Computed values

| crystal | system | theory | outward z-displacement of SiCl at time 9.69 fs [angstrom] | outward z-displacement of SiCl at time 20.19 fs [angstrom] | outward z-displacement of SiCl at time 33.98 fs [angstrom] | outward z-displacement of SiCl at time 49.37 fs [angstrom] | outward z-displacement of SiCl at time 69.17 fs [angstrom] | outward z-displacement of SiCl at time 93.37 fs [angstrom] |
|---|---|---|---|---|---|---|---|---|
| Cl-modified H-Si(111) (originally one H on each top Si, 2.6 Cl/nm² in place of H) | recoil ejection of SiCl from the surface, one run with SiCl recoiling as a unit at an initial 9.603 eV along the outward normal, bound to the surface by 3 Si–Si bonds, its Si starting 2.08 Å below the uppermost atom, 1.15 nm² supercell at 0 K | r2SCAN molecular dynamics | 0.51 | 1.02 | 1.56 | 2.05 | 2.55 | 3.02 |